Computed values

| compound | symmetry | case | method | remark | isotropic ²⁹Si hyperfine coupling a [MHz] | axial ²⁹Si hyperfine coupling b (A∥ = a + 2b) [MHz] |
|---|---|---|---|---|---|---|
| Si-I | - | substitutional Cr atom, charge -1, spin 3/2, about C3v symmetry, nucleus: Si with 4 Si at 2.36 Å, 5.95 Å from the atom with the most spin, mean of 6 alike | DD-PBE0 on HSE06 geometries | the isotropic part lacks core polarization | 2.53 | 0.43 |
| 4H-SiC | #186 | complex of a C interstitial and a C interstitial, 4H polytype, charge +1, spin 1/2, about Cs symmetry, nucleus: Si with 4 C at 1.81 to 1.86 Å, 2.68 Å from the atom with the most spin | PBEsol on HSE06 geometries | the isotropic part lacks core polarization | -38.8 | -17.6 |